crystal	symmetry	system	functional	result
chromium nickel telluride (CrNiTe$_{2}$)	P$\bar{3}$m1	+3% uniaxial strain along [11-20]	PBEsol	lattice constant a 3.955 Å; lattice constant c 5.543 Å; density 7.951 g/cm³; mean distance to the nearest neighbour 2.649 Å; shortest distance from Cr to its first shell of neighbours 2.699 Å; longest distance from Cr to its first shell of neighbours 2.772 Å
Ga$_{2}$In$_{2}$SSe$_{3}$	P3m1	-	HSEsol	calculated band gap 1.28 eV
cesium potassium chromium arsenide (CsKCr$_{4}$As$_{4}$)	C2/m	at 3 GPa	LAK	calculated band gap 0.00 eV
ZrMoO5	Pm	+1% biaxial strain in the (010) plane	MACE-MPA-0 (machine-learned potential)	energy relative to the unstrained cell 2.397 meV/atom; mean in-plane stress, positive in tension 2.522 GPa